First-principles data

Calculations on ScMgRh4Al2 [P4/mmm] with r²SCAN yield a λ of 0.08, a percentage of the electron-phonon coupling constant λ from the three lowest branches of 28 %, a superconducting T_c of 0.00 K, an anisotropic T_c of 0.00 K, a renormalized Sommerfeld coefficient γ_0(1 + λ_ep) of 4.3 mJ/(K² mol of formula units) and a N_↑(E_F) + N_↓(E_F) of 0.21 per eV per atom. Calculations on VB3 [C2/m, monoclinic] with r²SCAN yield a λ of 0.21, a percentage of the electron-phonon coupling constant λ from the three lowest branches of 21 %, a superconducting T_c of 0.00 K, an anisotropic T_c of 0.00 K, a renormalized Sommerfeld coefficient γ_0(1 + λ_ep) of 2.2 mJ/(K² mol of formula units) and a N_↑(E_F) + N_↓(E_F) of 0.19 per eV per atom.